DFT results

Co<sub>2</sub>SrGe<sub>2</sub> [I4/mmm]
functional: the RPA on a reaction (on r²SCAN's orbitals)
energy released on reaction with solid S (RPA): 3.84 eV per S atom

NiMoP [P-62m]
functional: the RPA on a reaction (on r²SCAN's orbitals)
energy released on reaction with solid S (RPA): 1.18 eV per S atom